First-principles data

r2SCAN+rVV10 run on tetragonal rubidium praseodymium telluride (RbPrTe4) (space group P4/nbm, No. 125) finished: root mean square atomic displacement (Rb, ∥ c, 298 K) = 0.135 Å, 298 K rms displacement ⟨u_⊥c²⟩^(1/2) of rubidium atoms = 0.167 Å, root mean square atomic displacement (Pr, ∥ c, 298 K) = 0.131 Å, 298 K rms displacement ⟨u_⊥c²⟩^(1/2) of praseodymium atoms = 0.103 Å, root mean square atomic displacement (Te, ∥ c, 298 K) = 0.137 Å, 298 K rms displacement ⟨u_⊥c²⟩^(1/2) of tellurium atoms = 0.116 Å
r2SCAN+rVV10 run on orthorhombic BiSbSe3 (space group Pnma, No. 62) finished: √⟨u_a²⟩ of Bi at 298 K = 0.125 Å, rms displacement of Bi along the b axis at 298 K = 0.112 Å, root mean square atomic displacement (Bi, ∥ c, 298 K) = 0.150 Å, √⟨u_a²⟩ of Sb at 298 K = 0.137 Å, rms displacement of Sb along the b axis at 298 K = 0.120 Å, root mean square atomic displacement (Sb, ∥ c, 298 K) = 0.140 Å
r2SCAN+rVV10 run on orthorhombic barium manganese telluride (Ba2MnTe3) (space group Pnma, No. 62) finished: √⟨u_a²⟩ of Te at 298 K = 0.116 Å, rms displacement of Te along the b axis at 298 K = 0.112 Å, root mean square atomic displacement (Te, ∥ c, 298 K) = 0.114 Å
DFT (r2SCAN) run on monoclinic magnesium manganese scandium sulfide (Mg2MnSc2S6) (space group C2/m, No. 12) finished: √⟨u_a²⟩ of Sc at 298 K = 0.083 Å, rms displacement of Sc along the b axis at 298 K = 0.085 Å, root mean square atomic displacement (Sc, ∥ c, 298 K) = 0.091 Å, √⟨u_a²⟩ of S at 298 K = 0.084 Å, rms displacement of S along the b axis at 298 K = 0.086 Å, root mean square atomic displacement (S, ∥ c, 298 K) = 0.084 Å
DFT (r2SCAN) run on K2MgH4 (space group I4/mmm) finished: root mean square atomic displacement (K, ∥ c, 298 K) = 0.128 Å, 298 K rms displacement ⟨u_⊥c²⟩^(1/2) of potassium atoms = 0.129 Å, root mean square atomic displacement (Mg, ∥ c, 298 K) = 0.110 Å, 298 K rms displacement ⟨u_⊥c²⟩^(1/2) of magnesium atoms = 0.102 Å, root mean square atomic displacement (H, ∥ c, 298 K) = 0.171 Å, 298 K rms displacement ⟨u_⊥c²⟩^(1/2) of hydrogen atoms = 0.173 Å
DFT (r2SCAN) run on stannite SnHgCu2Se4 (space group I-42m, No. 121) finished: root mean square atomic displacement (Cu, ∥ c, 298 K) = 0.151 Å, 298 K rms displacement ⟨u_⊥c²⟩^(1/2) of copper atoms = 0.139 Å, root mean square atomic displacement (Hg, ∥ c, 298 K) = 0.152 Å, 298 K rms displacement ⟨u_⊥c²⟩^(1/2) of mercury atoms = 0.156 Å, root mean square atomic displacement (Sn, ∥ c, 298 K) = 0.103 Å, 298 K rms displacement ⟨u_⊥c²⟩^(1/2) of tin atoms = 0.105 Å
r2SCAN+U run on rhombohedral bismuth iron indium oxide (Bi2FeInO6) (space group R3, No. 146) finished: root mean square atomic displacement (Bi, ∥ c, 298 K) = 0.084 Å, 298 K rms displacement ⟨u_⊥c²⟩^(1/2) of bismuth atoms = 0.088 Å, root mean square atomic displacement (Fe, ∥ c, 298 K) = 0.082 Å, 298 K rms displacement ⟨u_⊥c²⟩^(1/2) of iron atoms = 0.075 Å, root mean square atomic displacement (In, ∥ c, 298 K) = 0.080 Å, 298 K rms displacement ⟨u_⊥c²⟩^(1/2) of indium atoms = 0.074 Å
DFT (r2SCAN) run on orthorhombic FeCaOSe (space group Pnma, No. 62) finished: √⟨u_a²⟩ of O at 298 K = 0.091 Å, rms displacement of O along the b axis at 298 K = 0.101 Å, root mean square atomic displacement (O, ∥ c, 298 K) = 0.096 Å, √⟨u_a²⟩ of Se at 298 K = 0.089 Å, rms displacement of Se along the b axis at 298 K = 0.095 Å, root mean square atomic displacement (Se, ∥ c, 298 K) = 0.106 Å
DFT (r2SCAN) run on monoclinic Ba2GeO4 (space group P21/m, No. 11) finished: √⟨u_a²⟩ of O at 298 K = 0.123 Å, rms displacement of O along the b axis at 298 K = 0.161 Å, root mean square atomic displacement (O, ∥ c, 298 K) = 0.122 Å
r2SCAN+rVV10 run on tetragonal Ga2SiTe (space group I-42d, No. 122) finished: root mean square atomic displacement (Ga, ∥ c, 298 K) = 0.104 Å, 298 K rms displacement ⟨u_⊥c²⟩^(1/2) of gallium atoms = 0.106 Å, root mean square atomic displacement (Si, ∥ c, 298 K) = 0.094 Å, 298 K rms displacement ⟨u_⊥c²⟩^(1/2) of silicon atoms = 0.097 Å, root mean square atomic displacement (Te, ∥ c, 298 K) = 0.095 Å, 298 K rms displacement ⟨u_⊥c²⟩^(1/2) of tellurium atoms = 0.094 Å
r2SCAN+U run on triclinic yttrium iron tungsten oxide (YFeW2O8) (space group P-1, No. 2) finished: √⟨u_a²⟩ of W at 298 K = 0.062 Å, rms displacement of W along the b axis at 298 K = 0.065 Å, root mean square atomic displacement (W, ∥ c, 298 K) = 0.066 Å, √⟨u_a²⟩ of O at 298 K = 0.085 Å, rms displacement of O along the b axis at 298 K = 0.088 Å, root mean square atomic displacement (O, ∥ c, 298 K) = 0.086 Å
r2SCAN+U run on ilmenite TiNiO3 finished: root mean square atomic displacement (Ni, ∥ c, 298 K) = 0.065 Å, 298 K rms displacement ⟨u_⊥c²⟩^(1/2) of nickel atoms = 0.064 Å, root mean square atomic displacement (Ti, ∥ c, 298 K) = 0.062 Å, 298 K rms displacement ⟨u_⊥c²⟩^(1/2) of titanium atoms = 0.061 Å, root mean square atomic displacement (O, ∥ c, 298 K) = 0.073 Å, 298 K rms displacement ⟨u_⊥c²⟩^(1/2) of oxygen atoms = 0.068 Å